Relaxed structures from a DFT study of these cases:
- bis(1-dimethylamino-2-propoxo)copper adsorbed on a full inhibitor layer of (dimethylamino)trimethylsilane (bound by SiMe3(NMe2) + H* → SiC3H9* + C2H7N; 2.8 per nm²) on amorphous SiO2 with 4.1 OH per nm²
- the reaction O-H* + Cu(dmap)2 → O-Cu(dmap)* + Hdmap (Cu(dmap)2 = bis(1-dimethylamino-2-propoxo)copper) at a full inhibitor layer of (dimethylamino)trimethylsilane (bound by SiMe3(NMe2) + H* → SiC3H9* + C2H7N; 2.8 per nm²) on amorphous SiO2 with 4.1 OH per nm²
- the reaction O-[C3H9Si]* + Cu(dmap)2 → O-Cu(dmap)* + [C3H9Si]dmap (Cu(dmap)2 = bis(1-dimethylamino-2-propoxo)copper) at a full inhibitor layer of (dimethylamino)trimethylsilane (bound by SiMe3(NMe2) + H* → SiC3H9* + C2H7N; 2.8 per nm²) on amorphous SiO2 with 4.1 OH per nm²
- bis(1-dimethylamino-2-propoxo)copper adsorbed on a full inhibitor layer of (dimethylamino)trimethylsilane (bound by SiMe3(NMe2) + H* → SiC3H9* + C2H7N; 2.8 per nm²), less one molecule per cell, on amorphous SiO2 with 4.1 OH per nm²
- the reaction O-H* + Cu(dmap)2 → O-Cu(dmap)* + Hdmap (Cu(dmap)2 = bis(1-dimethylamino-2-propoxo)copper) at a full inhibitor layer of (dimethylamino)trimethylsilane (bound by SiMe3(NMe2) + H* → SiC3H9* + C2H7N; 2.8 per nm²), less one molecule per cell, on amorphous SiO2 with 4.1 OH per nm²
- the reaction O-[C3H9Si]* + Cu(dmap)2 → O-Cu(dmap)* + [C3H9Si]dmap (Cu(dmap)2 = bis(1-dimethylamino-2-propoxo)copper) at a full inhibitor layer of (dimethylamino)trimethylsilane (bound by SiMe3(NMe2) + H* → SiC3H9* + C2H7N; 2.8 per nm²), less one molecule per cell, on amorphous SiO2 with 4.1 OH per nm²

They can include metastable forms and reference structures, such as a clean host or a free molecule. Learned potentials proposed many of the starting structures, and made any amorphous part.

A slab (C17CuH55NO61Si33, net moment 1 μB), relaxed in r2SCAN+rVV10 with the first 34 atoms held:
168
Lattice="12.0481 0 0 -0.1842 12.0409 0 0 0 32.5" pbc="T T F"
H 6.495 8.504 6
H 1.397 2.37 6.221
H 5.891 4.253 6.189
H 11.44 11.547 6.236
O 0.269 11.591 6.618
O 0.771 2.226 6.933
O 8.161 3.645 7.092
H 10.633 4.226 7.212
Si 6.606 3.958 7.436
Si 6.571 8.685 7.449
Si 0.771 0.764 7.654
O 7.192 10.182 7.744
H 2.94 4.14 7.884
Si 9.444 3.98 8.027
O 5.941 2.668 8.148
O 7.549 7.546 8.092
O 5.076 8.57 8.086
O 2.237 0.405 8.21
O 6.488 5.182 8.481
O 9.145 0.083 8.704
O 11.695 0.874 8.784
O 9.067 5.368 8.81
O 3.884 10.753 8.875
O 9.703 2.679 8.951
Si 7.654 6.183 8.968
Si 7.948 10.878 9.001
Si 3.326 0.06 9.347
Si 10.2 1.178 9.301
Si 4.285 9.267 9.312
O 8.806 9.659 9.647
O 2.968 8.441 9.835
O 6.863 11.426 10.101
O 5.329 9.28 10.562
O 2.308 11.819 10.685
Si 3.044 4.298 9.322
O 3.071 5.893 9.453
O 4.471 1.158 9.659
Si 5.368 2.502 9.657
O 4.401 3.738 9.999
O 1.823 3.589 10.117
O 7.321 6.388 10.548
Si 2.865 7.017 10.562
O 6.559 2.579 10.757
O 10.361 1.117 10.905
O 1.407 6.754 11.23
Si 9.201 9.46 11.207
O 11.777 3.301 11.534
O 10.651 10.064 11.507
Si 1.347 3.321 11.643
O 4.122 7.049 11.6
O 9.043 7.923 11.617
O 9.057 3.191 11.695
Si 7.122 11.459 11.718
Si 7.644 2.424 11.942
Si 10.48 2.41 11.89
Si 4.982 8.404 11.927
Si 7.704 7.068 11.966
Si 1.957 0.3 12.111
O 7.961 0.842 12.079
O 8.157 10.303 12.101
O 1.993 1.93 12.197
O 0.249 11.903 12.329
O 6.427 7.963 12.494
O 1.828 4.572 12.592
Si 1.222 6.089 12.703
Si 11.328 10.717 12.82
O 5.909 11.231 12.775
O 4.021 9.261 12.913
O 8.054 6.09 13.205
O 2.653 11.584 13.235
O 10.697 1.96 13.414
O 7.132 2.84 13.414
O 11.792 5.933 13.351
O 0.168 9.492 13.398
H 4.928 4.374 13.582
O 1.892 7.247 13.647
O 10.255 11.409 13.848
Si 3.305 10.284 13.948
Si 1.058 8.502 14.311
Si 5.901 11.301 14.415
Si 10.279 0.868 14.521
C 4.906 4.884 14.547
H 5.618 5.706 14.52
O 8.778 8.282 14.492
H 8.082 8.957 14.518
H 3.9 5.3 14.669
Si 8.493 6.692 14.678
O 6.301 0.78 14.845
Si 7.326 2.022 14.815
H 3.964 1.857 14.852
Si 11.496 6.244 14.935
O 2.235 9.473 14.876
O 4.427 10.879 14.93
O 8.791 1.34 15.022
O 9.925 6.065 15.136
O 6.925 10.303 15.189
O -0.011 7.764 15.284
O 11.288 0.94 15.762
C 3.953 2.349 15.826
O 7.459 6.306 15.839
H 2.962 2.798 15.946
O 6.797 3.063 15.939
Si 5.226 3.702 15.944
O 0.245 5.278 15.955
H 5.481 7.757 16.043
H 10.657 10.041 16.246
H 4.073 1.579 16.59
H 2.868 6.618 16.632
H 0.343 10.039 16.569
H 8.912 8.812 16.737
H 4.316 8.942 16.673
H 2.045 0.256 16.773
C 5.309 8.513 16.811
Si 6.641 9.81 16.793
C 11.423 10.375 16.946
Si 11.682 0.177 17.176
Cu 7.979 5.311 17.22
H 1.844 7.9 17.274
C 2.169 6.87 17.434
Si 0.711 5.707 17.5
C 8.226 9.154 17.51
H 5.125 11.678 17.458
C 1.399 0.557 17.602
C 5.029 4.519 17.611
H 7.003 0.084 17.699
H 3.993 4.842 17.734
H 5.652 5.41 17.738
H 1.596 1.603 17.821
H 10.974 7.41 17.822
H 5.321 7.989 17.771
C 6.1 11.305 17.776
H 2.005 3.641 17.933
H 11.255 9.859 17.895
H 8.008 8.294 18.147
H 8.74 9.91 18.108
H 9.471 0.41 18.246
H 0.31 3.45 18.397
H 5.252 3.807 18.408
C 1.154 4.143 18.395
C 11.335 6.537 18.371
H 2.73 6.848 18.373
C 10.476 0.785 18.458
H 10.415 1.876 18.452
O 8.582 4.323 18.54
H 10.498 5.848 18.509
H 1.508 12.007 18.475
H 6.024 11.028 18.832
H 1.42 4.356 19.434
H 11.661 6.88 19.359
H 10.748 0.463 19.466
H 6.864 4.211 19.656
H 8.14 2.064 19.813
C 7.956 4.205 19.782
H 5.797 5.981 20.059
H 5.988 7.735 20.086
N 7.778 6.669 20.202
H 9.558 7.75 20.396
H 8.086 8.73 20.379
C 8.371 2.911 20.459
C 6.363 6.799 20.503
H 9.447 2.908 20.647
C 8.331 5.414 20.658
H 9.421 5.492 20.655
C 8.524 7.798 20.736
H 7.848 2.782 21.409
H 6.172 6.804 21.591
H 8.012 5.191 21.694
H 8.51 7.814 21.84

A slab (C22CuH68N2O62Si33, net moment 1 μB), relaxed in r2SCAN+rVV10 with the first 34 atoms held:
188
Lattice="12.0481 0 0 -0.1842 12.0409 0 0 0 32.5" pbc="T T F"
H 6.495 8.504 6
H 1.397 2.37 6.221
H 5.891 4.253 6.189
H 11.44 11.547 6.236
O 0.269 11.591 6.618
O 0.771 2.226 6.933
O 8.161 3.645 7.092
H 10.633 4.226 7.212
Si 6.606 3.958 7.436
Si 6.571 8.685 7.449
Si 0.771 0.764 7.654
O 7.192 10.182 7.744
H 2.94 4.14 7.884
Si 9.444 3.98 8.027
O 5.941 2.668 8.148
O 7.549 7.546 8.092
O 5.076 8.57 8.086
O 2.237 0.405 8.21
O 6.488 5.182 8.481
O 9.145 0.083 8.704
O 11.695 0.874 8.784
O 9.067 5.368 8.81
O 3.884 10.753 8.875
O 9.703 2.679 8.951
Si 7.654 6.183 8.968
Si 7.948 10.878 9.001
Si 3.326 0.06 9.347
Si 10.2 1.178 9.301
Si 4.285 9.267 9.312
O 8.806 9.659 9.647
O 2.968 8.441 9.835
O 6.863 11.426 10.101
O 5.329 9.28 10.562
O 2.308 11.819 10.685
Si 3.028 4.303 9.327
O 3.037 5.897 9.464
Si 5.358 2.508 9.646
O 4.467 1.161 9.66
O 4.388 3.739 9.998
O 1.809 3.604 10.135
O 7.374 6.368 10.583
Si 2.849 7.023 10.576
O 6.588 2.598 10.692
O 10.367 1.103 10.908
Si 9.211 9.468 11.207
O 1.392 6.766 11.263
O 10.672 10.063 11.485
O 11.777 3.283 11.578
O 4.121 7.041 11.595
O 9.057 7.936 11.629
O 9.089 3.191 11.687
Si 1.344 3.328 11.662
Si 7.132 11.478 11.701
Si 10.489 2.378 11.916
Si 7.654 2.456 11.886
Si 4.986 8.397 11.917
Si 7.729 7.077 12.019
Si 1.974 0.306 12.115
O 7.946 0.871 12.066
O 8.181 10.337 12.096
O 1.998 1.936 12.197
O 0.268 11.908 12.355
O 6.432 7.977 12.483
O 1.788 4.587 12.622
Si 1.196 6.109 12.742
O 5.879 11.245 12.696
Si 11.343 10.705 12.803
O 4.012 9.257 12.884
O 2.692 11.603 13.233
O 7.1 2.945 13.311
O 10.687 1.909 13.446
O 11.781 5.98 13.449
O 8.07 6.239 13.373
O 0.202 9.493 13.378
H 4.407 2.815 13.536
O 1.904 7.259 13.666
O 10.247 11.366 13.828
Si 3.345 10.291 13.93
H 5.931 5.437 14.089
Si 1.101 8.537 14.318
Si 5.895 11.401 14.322
H 4.212 5.618 14.402
O 8.92 8.479 14.441
H 8.263 9.189 14.43
Si 10.154 0.803 14.503
C 4.046 2.799 14.567
H 3.084 3.32 14.566
O 6.129 0.91 14.675
Si 7.222 2.091 14.694
Si 8.49 6.952 14.834
O 8.641 1.303 14.865
H 3.877 1.767 14.855
C 5.181 5.453 14.882
O 2.274 9.508 14.87
O 4.496 10.845 14.901
Si 11.5 6.35 15.028
O 7.099 10.614 15.061
H 1.934 0.765 15.344
O 9.924 6.246 15.291
O 0.045 7.855 15.339
H 5.414 6.282 15.545
Si 5.16 3.786 15.691
O 6.729 3.127 15.821
O 10.931 0.806 15.902
H 9.466 3.835 15.927
H 1.427 2.307 16.012
H 2.971 6.287 15.957
O 0.215 5.389 16.081
O 7.537 6.808 16.086
H 11.83 10.113 16.172
C 1.623 1.263 16.266
H 5.593 8.548 16.294
H 9.515 10.093 16.264
Si 7.137 10.403 16.734
Si 0.113 0.43 16.935
H 9.461 2.381 16.924
C 9.694 3.441 16.917
C 2.666 6.63 16.945
H 2.549 7.716 16.883
H 2.474 1.231 16.951
C 0.169 10.63 17.049
H 10.765 3.561 17.092
H 9.537 5.767 17.065
C 5.716 9.267 17.106
C 8.883 9.875 17.126
H 1.226 10.374 17.149
H 4.799 9.854 17.183
H 9.003 8.808 17.33
H 6.081 0.452 17.363
H 7.829 0.713 17.417
C 4.511 3.708 17.425
H 3.447 3.937 17.43
Si 1.059 5.853 17.456
H 3.506 6.434 17.614
C 6.852 12.029 17.616
H 7.823 4.054 17.737
H 4.639 2.7 17.832
H 11.921 7.994 17.902
H 11.686 10.224 17.911
H 1.431 3.417 17.964
C 8.887 4.14 17.976
O 9.229 5.567 17.973
Cu 7.502 6.714 18.017
H 5.812 8.67 18.008
H 9.27 10.447 17.972
H 5.008 4.438 18.067
C 1.195 4.324 18.519
O 5.723 6.466 18.536
C 0.07 7.076 18.456
C 11.698 1.001 18.648
H 11.592 2.078 18.745
H 6.849 11.834 18.694
H 11.171 6.632 18.758
H 10.759 0.532 18.957
H 0.239 4.168 19.025
H 9.304 2.461 19.223
H 6.56 3.285 19.188
C 9.187 3.552 19.343
H 1.958 4.448 19.291
H 0.424 0.677 19.351
H 0.63 7.34 19.36
H 8.52 9.387 19.615
H 10.157 3.941 19.671
H 6.753 9.268 19.651
H 3.374 6.213 19.837
C 5.417 6.903 19.822
H 5.076 7.959 19.807
N 7.795 7.45 19.977
H 9.888 7.568 20.1
C 7.675 8.913 20.103
H 7.173 1.98 20.225
C 6.986 3.067 20.164
N 8.202 3.835 20.379
H 4.541 5.021 20.421
C 4.283 6.082 20.423
H 9.19 5.983 20.509
C 9.067 7.057 20.6
C 6.665 6.797 20.683
H 6.933 5.744 20.789
H 6.246 3.33 20.923
H 7.675 9.188 21.166
H 4.078 6.398 21.45
C 8.749 3.533 21.69
H 6.541 7.251 21.678
H 9.063 7.34 21.661
H 9.025 2.469 21.794
H 9.642 4.134 21.874
H 8.009 3.767 22.459

A slab (C12H44O60Si33), relaxed in r2SCAN+rVV10 with the first 34 atoms held:
149
Lattice="12.0481 0 0 -0.1842 12.0409 0 0 0 27.5" pbc="T T F"
H 6.495 8.504 6
H 1.397 2.37 6.221
H 5.891 4.253 6.189
H 11.44 11.547 6.235
O 0.269 11.591 6.618
O 0.771 2.226 6.933
O 8.161 3.645 7.092
H 10.633 4.226 7.212
Si 6.606 3.958 7.436
Si 6.571 8.685 7.449
Si 0.771 0.764 7.654
O 7.192 10.182 7.743
H 2.94 4.14 7.884
Si 9.444 3.98 8.027
O 5.941 2.668 8.148
O 7.549 7.546 8.092
O 5.076 8.57 8.086
O 2.237 0.405 8.21
O 6.488 5.182 8.481
O 9.145 0.083 8.704
O 11.695 0.874 8.784
O 9.067 5.368 8.81
O 3.884 10.753 8.875
O 9.703 2.679 8.951
Si 7.654 6.183 8.968
Si 7.948 10.878 9
Si 3.326 0.06 9.347
Si 10.2 1.178 9.301
Si 4.285 9.267 9.312
O 8.806 9.659 9.647
O 2.968 8.441 9.835
O 6.863 11.426 10.101
O 5.329 9.28 10.562
O 2.308 11.819 10.685
Si 3.009 4.298 9.328
O 3.027 5.894 9.453
O 4.472 1.161 9.663
Si 5.357 2.517 9.658
O 4.372 3.74 9.992
O 1.793 3.604 10.15
O 7.297 6.457 10.514
Si 2.856 7.017 10.569
O 6.547 2.643 10.759
O 10.334 1.098 10.91
Si 9.208 9.49 11.215
O 1.412 6.767 11.269
O 10.68 10.045 11.511
O 11.748 3.25 11.583
O 4.142 7.03 11.575
Si 1.316 3.312 11.675
O 9.018 7.97 11.705
Si 7.107 11.481 11.718
O 9.048 3.178 11.769
Si 10.454 2.356 11.94
Si 7.685 7.08 11.941
Si 4.98 8.394 11.912
Si 7.599 2.467 11.973
Si 1.998 0.294 12.127
O 7.893 0.883 12.075
O 8.192 10.371 12.097
O 1.997 1.926 12.212
O 0.304 11.86 12.375
O 6.42 7.962 12.524
O 1.735 4.569 12.643
Si 1.186 6.107 12.742
Si 11.386 10.658 12.831
O 5.899 11.227 12.771
O 4.006 9.241 12.876
O 8.003 5.956 13.04
O 2.741 11.598 13.237
O 10.686 1.853 13.45
O 7.053 2.882 13.443
O 11.733 6.083 13.355
O 0.221 9.413 13.374
O 1.941 7.204 13.69
Si 3.358 10.271 13.943
O 10.332 11.313 13.898
Si 1.138 8.483 14.337
Si 5.908 11.338 14.414
Si 10.185 0.761 14.533
Si 8.339 6.157 14.625
O 9.727 6.996 14.748
O 6.055 0.861 14.8
O 8.632 1.148 14.828
Si 7.233 1.961 14.783
H 4.139 3.157 14.753
H 4.888 4.759 14.771
H 6.674 7.624 14.751
H 1.886 0.97 14.946
Si 11.259 6.521 14.87
O 2.291 9.477 14.869
O 4.508 10.744 14.953
O 7.101 10.546 15.133
O 7.117 6.98 15.315
C 4.413 3.998 15.396
O 8.64 4.794 15.397
O 0.106 7.805 15.379
H 1.275 2.509 15.549
H 7.955 4.185 15.726
H 3.487 4.424 15.792
O 10.924 0.886 15.948
C 1.616 1.515 15.852
O 11.505 5.325 15.904
H 0.087 10.311 16.036
O 6.975 2.903 16.077
H 9.834 10.033 16.232
H 2.53 1.631 16.436
H 9.075 8.464 16.445
Si 0.281 0.628 16.794
Si 5.544 3.475 16.776
C 9.107 9.48 16.829
Si 7.459 10.307 16.758
C 0.382 10.84 16.94
H 5.937 8.358 17.004
H 1.431 10.611 17.137
H 4.609 1.217 17.259
H 6.489 5.713 17.284
H 8.631 0.476 17.369
H 10.223 3.013 17.372
H 6.873 0.514 17.528
H 1.543 3.827 17.521
C 6.097 9.299 17.53
H 5.154 9.85 17.54
Si 11.48 5.159 17.558
C 7.573 11.933 17.664
C 4.797 2.131 17.826
H 1.836 5.546 17.798
H 11.833 10.429 17.757
H 9.204 4.358 17.872
C 6.04 4.9 17.856
H 9.471 9.451 17.859
C 10.186 3.901 18.006
C 1.176 4.71 18.048
H 9.999 7.058 18.127
H 11.68 7.594 18.055
H 3.843 2.48 18.233
H 5.159 5.302 18.365
C 11.027 6.776 18.365
C 0.107 1.25 18.539
H 0.147 2.33 18.645
H 6.748 4.58 18.625
H 6.357 9.059 18.565
H 5.442 1.886 18.672
H 7.657 11.72 18.734
H 11.218 0.898 18.978
H 10.274 3.586 19.048
H 0.926 0.823 19.127
H 1.264 4.526 19.121
H 11.096 6.677 19.452

A slab (C22CuH68N2O62Si33, net moment 1 μB), relaxed in r2SCAN+rVV10 with the first 34 atoms held:
188
Lattice="12.0481 0 0 -0.1842 12.0409 0 0 0 32.5" pbc="T T F"
H 6.495 8.504 6
H 1.397 2.37 6.221
H 5.891 4.253 6.189
H 11.44 11.547 6.236
O 0.269 11.591 6.618
O 0.771 2.226 6.933
O 8.161 3.645 7.092
H 10.633 4.226 7.212
Si 6.606 3.958 7.436
Si 6.571 8.685 7.449
Si 0.771 0.764 7.654
O 7.192 10.182 7.744
H 2.94 4.14 7.884
Si 9.444 3.98 8.027
O 5.941 2.668 8.148
O 7.549 7.546 8.092
O 5.076 8.57 8.086
O 2.237 0.405 8.21
O 6.488 5.182 8.481
O 9.145 0.083 8.704
O 11.695 0.874 8.784
O 9.067 5.368 8.81
O 3.884 10.753 8.875
O 9.703 2.679 8.951
Si 7.654 6.183 8.968
Si 7.948 10.878 9.001
Si 3.326 0.06 9.347
Si 10.2 1.178 9.301
Si 4.285 9.267 9.312
O 8.806 9.659 9.647
O 2.968 8.441 9.835
O 6.863 11.426 10.101
O 5.329 9.28 10.562
O 2.308 11.819 10.685
Si 3.005 4.302 9.329
O 3.01 5.897 9.468
O 4.47 1.163 9.663
Si 5.355 2.519 9.657
O 4.371 3.745 9.988
O 1.79 3.604 10.146
O 7.294 6.469 10.511
Si 2.849 7.024 10.584
O 6.541 2.644 10.761
O 10.336 1.104 10.908
Si 9.216 9.488 11.209
O 1.414 6.784 11.305
O 10.691 10.049 11.473
O 11.754 3.261 11.586
O 4.14 7.035 11.584
Si 1.322 3.322 11.675
O 9.022 7.972 11.707
Si 7.115 11.476 11.718
O 9.045 3.183 11.759
Si 10.454 2.368 11.931
Si 7.688 7.081 11.941
Si 4.982 8.399 11.916
Si 7.6 2.465 11.97
Si 2.006 0.306 12.127
O 7.896 0.881 12.07
O 8.205 10.372 12.093
O 2.015 1.939 12.208
O 0.302 11.896 12.355
O 6.42 7.958 12.531
O 1.755 4.574 12.643
Si 1.194 6.107 12.775
Si 11.399 10.672 12.786
O 5.916 11.209 12.78
O 3.997 9.252 12.87
O 8.009 5.936 13.016
O 0.281 9.445 13.287
O 2.74 11.621 13.255
O 10.68 1.86 13.438
O 7.057 2.865 13.445
O 11.757 6.052 13.413
O 1.941 7.211 13.728
O 10.324 11.303 13.845
Si 3.363 10.285 13.943
Si 1.128 8.52 14.31
Si 5.932 11.315 14.424
Si 10.193 0.743 14.498
H 4.237 3.263 14.534
H 5.086 4.81 14.635
Si 8.385 6.069 14.6
O 9.732 6.956 14.734
O 6.074 0.839 14.804
O 8.645 1.127 14.829
Si 7.248 1.942 14.78
H 1.532 1.982 14.778
H 6.656 7.446 14.804
Si 11.282 6.525 14.929
O 2.287 9.497 14.871
O 4.525 10.726 14.955
O 7.128 10.528 15.143
C 4.514 4.077 15.21
O 8.73 4.667 15.288
O 7.134 6.807 15.343
O 0.047 7.921 15.34
H 3.586 4.558 15.532
H 0.744 3.32 15.63
H 8.045 4.127 15.715
C 1.292 2.382 15.766
O 10.969 0.83 15.888
O 6.974 2.881 16.08
O 11.59 5.489 16.093
H 9.337 8.701 16.082
H 1.355 11.152 16.162
H 2.242 2.603 16.255
H 10.004 10.283 16.471
H 2.307 6.647 16.598
Si 5.504 3.476 16.664
Si 7.561 10.273 16.747
Si 0.284 1.176 16.753
C 9.258 9.542 16.769
H 4.398 1.267 16.982
H 6.218 8.195 17.05
C 1.002 11.625 17.078
H 6.487 5.655 17.33
H 8.549 0.514 17.372
H 1.939 8.153 17.461
C 6.269 9.175 17.527
H 5.282 9.642 17.47
H 6.8 0.379 17.602
C 4.64 2.125 17.613
H 1.861 4.521 17.64
C 2.282 7.125 17.577
H 0.341 10.914 17.584
Cu 11.557 6.405 17.697
H 1.874 11.791 17.718
C 7.563 11.886 17.69
C 5.908 4.872 17.822
H 9.521 9.181 17.769
H 3.706 2.505 18.039
H 3.292 7.132 18.005
H 8.779 3.941 18.065
H 4.975 5.326 18.17
H 11.265 2.831 18.257
H 10.35 4.668 18.254
H 8.901 5.684 18.339
H 5.259 1.78 18.445
C 11.782 1.88 18.38
N 1.366 6.386 18.459
C 9.318 4.713 18.618
C 1.807 4.996 18.62
H 6.509 9.018 18.583
H 6.457 4.527 18.699
H 7.714 11.661 18.751
H 11.098 1.192 18.886
H 0.583 2.047 19.048
H 0.427 8.918 18.973
H 2.795 4.962 19.1
O 11.028 7.439 19.086
H 1.086 4.463 19.241
C 0.088 8.101 19.639
C 1.196 7.067 19.774
H 2.158 7.481 20.102
H 8.33 2.152 20.294
Si 9.283 4.445 20.463
H 0.853 6.321 20.496
H 7.078 3.342 20.642
C 8.104 3.048 20.878
O 10.835 4.032 20.9
H 10.929 9.379 20.873
H 7.734 6.271 21.012
C 11.775 8.7 20.987
H 9.414 6.807 21.11
C 8.735 5.988 21.353
H 0.566 9.26 21.408
H 11.992 1.66 21.461
H 11.495 7.902 21.679
H 10.259 1.583 21.776
H 8.123 2.779 21.937
H 1.184 3.763 21.859
C 11.202 1.988 22.138
C 11.151 3.509 22.184
H 2.53 5.557 22.181
H 8.688 5.867 22.438
C 0.456 4.048 22.626
N 0.532 5.49 22.795
H 10.384 3.814 22.912
C 1.908 5.893 23.013
H 11.397 1.576 23.13
H 1.968 6.982 23.069
H 0.745 3.525 23.56
H 10.694 5.766 23.675
H 2.329 5.476 23.946
C 11.744 5.964 23.882
H 11.865 7.043 23.986
H -0.041 5.495 24.849

A slab (C14CuH47NO61Si32, net moment 1 μB), relaxed in r2SCAN+rVV10 with the first 34 atoms held:
156
Lattice="12.0481 0 0 -0.1842 12.0409 0 0 0 32.5" pbc="T T F"
H 6.495 8.504 6
H 1.397 2.37 6.221
H 5.891 4.253 6.189
H 11.44 11.547 6.236
O 0.269 11.591 6.618
O 0.771 2.226 6.933
O 8.161 3.645 7.092
H 10.633 4.226 7.212
Si 6.606 3.958 7.436
Si 6.571 8.685 7.449
Si 0.771 0.764 7.654
O 7.192 10.182 7.744
H 2.94 4.14 7.884
Si 9.444 3.98 8.027
O 5.941 2.668 8.148
O 7.549 7.546 8.092
O 5.076 8.57 8.086
O 2.237 0.405 8.21
O 6.488 5.182 8.481
O 9.145 0.083 8.704
O 11.695 0.874 8.784
O 9.067 5.368 8.81
O 3.884 10.753 8.875
O 9.703 2.679 8.951
Si 7.654 6.183 8.968
Si 7.948 10.878 9.001
Si 3.326 0.06 9.347
Si 10.2 1.178 9.301
Si 4.285 9.267 9.312
O 8.806 9.659 9.647
O 2.968 8.441 9.835
O 6.863 11.426 10.101
O 5.329 9.28 10.562
O 2.308 11.819 10.685
Si 3.019 4.303 9.327
O 3.053 5.899 9.445
O 4.471 1.16 9.661
Si 5.356 2.513 9.652
O 4.379 3.74 9.993
O 1.806 3.618 10.155
O 7.302 6.436 10.524
Si 2.861 7.017 10.564
O 6.554 2.63 10.739
O 10.335 1.099 10.908
O 1.411 6.767 11.24
Si 9.208 9.478 11.213
O 11.744 3.27 11.544
O 10.684 10.023 11.501
O 4.138 7.035 11.582
O 9.047 3.191 11.733
Si 1.309 3.33 11.674
O 9.01 7.959 11.706
Si 7.114 11.481 11.718
Si 10.455 2.377 11.913
Si 7.608 2.467 11.947
Si 4.975 8.4 11.915
Si 7.68 7.068 11.95
Si 1.991 0.298 12.129
O 7.905 0.883 12.073
O 8.19 10.36 12.092
O 1.977 1.934 12.214
O 0.298 11.855 12.368
O 6.415 7.956 12.525
O 1.702 4.59 12.647
Si 1.163 6.138 12.722
Si 11.365 10.664 12.823
O 5.911 11.235 12.778
O 4.008 9.257 12.879
O 7.992 5.963 13.084
O 11.703 6.167 13.3
O 2.731 11.614 13.253
O 10.686 1.893 13.427
O 7.056 2.906 13.404
O 0.18 9.435 13.425
O 1.928 7.233 13.665
O 10.266 11.342 13.826
Si 3.356 10.282 13.95
Si 1.12 8.49 14.352
Si 5.917 11.359 14.421
Si 10.173 0.784 14.484
H 4.127 3.097 14.525
H 4.881 4.695 14.501
Si 8.335 6.253 14.653
O 9.721 7.072 14.747
H 6.665 7.712 14.733
O 6.062 0.888 14.788
O 8.637 1.215 14.824
Si 7.224 2.004 14.755
Si 11.248 6.508 14.857
O 2.283 9.487 14.872
O 4.517 10.754 14.952
C 4.37 3.968 15.139
O 7.122 10.59 15.15
H 1.625 2.17 15.192
O 7.109 7.085 15.315
O 0.12 7.779 15.403
H 3.425 4.416 15.457
O 8.602 4.913 15.545
H 7.891 4.271 15.8
O 11.383 5.267 15.815
O 10.964 0.835 15.863
H 0.59 3.402 15.924
O 6.925 3 16.002
C 1.185 2.509 16.135
H 1.461 11.336 16.162
H 9.973 10.294 16.266
H 9.297 8.675 16.402
Si 5.426 3.529 16.606
H 2.013 2.795 16.786
C 9.26 9.68 16.819
Si 7.557 10.408 16.763
Si 0.17 1.15 16.886
H 4.451 1.279 17.061
Cu 10.072 4.869 17.07
H 6.117 5.859 17.075
C 0.991 11.644 17.096
H 6.237 8.336 17.16
H 8.576 0.661 17.343
H 0.374 10.811 17.445
H 6.824 0.554 17.522
H 5.294 9.786 17.536
C 7.759 0.008 17.649
C 4.689 2.171 17.645
C 6.287 9.332 17.599
C 5.769 5.009 17.664
H 0.881 5.894 17.715
H 11.202 7.511 17.791
H 1.791 11.796 17.826
H 9.595 9.642 17.861
H 3.767 2.526 18.111
H 4.854 5.312 18.181
O 8.887 4.137 18.26
H 10.686 2.387 18.398
H 6.537 4.772 18.402
C 11.439 1.602 18.515
H 5.371 1.89 18.452
H 0.704 4.335 18.535
C 0.496 5.402 18.607
N 11.093 5.608 18.677
C 10.789 7.047 18.687
H 9.709 7.197 18.702
H 6.534 9.221 18.659
H 7.688 11.856 18.721
H 10.929 0.728 18.932
H 0.136 1.927 19.247
H 0.983 5.811 19.502
C 9.014 4.646 19.553
H 11.228 7.523 19.573
H 8.455 5.598 19.654
C 10.491 4.917 19.84
H 11.003 3.961 19.949
H 7.394 3.47 20.342
H 8.982 2.708 20.487
C 8.445 3.657 20.56
H 10.65 5.507 20.753
H 8.525 4.035 21.583

A molecule (C8H21NOSi), relaxed in r2SCAN+rVV10:
32
C8H21NOSi
Si -0.86 0.245 -1.533
C -0.272 2.015 -1.494
H -0.992 2.672 -1.989
H -0.137 2.363 -0.47
H 0.681 2.118 -2.018
C -2.364 0.03 -0.446
H -3.193 0.622 -0.841
H -2.175 0.365 0.574
H -2.696 -1.011 -0.411
C -1.274 -0.206 -3.295
H -1.679 -1.219 -3.36
H -0.38 -0.168 -3.922
H -2.01 0.479 -3.722
O 0.34 -0.811 -1.11
C 0.591 -1.443 0.132
C 1.356 -2.725 -0.141
C 1.384 -0.514 1.042
N 0.595 0.614 1.516
C -0.234 0.245 2.649
C 1.433 1.75 1.854
H -0.365 -1.692 0.614
H 2.321 -2.495 -0.596
H 1.528 -3.282 0.781
H 0.797 -3.354 -0.832
H 2.221 -0.131 0.452
H 1.811 -1.088 1.886
H -0.882 1.08 2.921
H 0.369 -0.028 3.535
H -0.868 -0.605 2.398
H 2.006 2.059 0.98
H 0.807 2.587 2.169
H 2.14 1.527 2.674
